Calculated properties

Calculations on InPt2U (I4/mmm) (+1% biaxial strain in the (001) plane) with HSE06 yield a net magnetic moment of 0.00 μB/atom.